* gas-phase formation of CrO2ClI and HCl from CrO2Cl2 and HI by protonolysis: ωB97X-D3(BJ) Cr-I bond length in the first product (bond formed by the reaction) 2.45 Å, Mayer bond order of the new Cr-I bond in the first product 1.16, Hirshfeld partial charge on the Cr atom of the first product 0.63 e, distance between the newly bonded H and Cl atoms in the second product 1.28 Å, Mayer bond order (MBO) of the newly formed H–Cl bond in the second product 0.99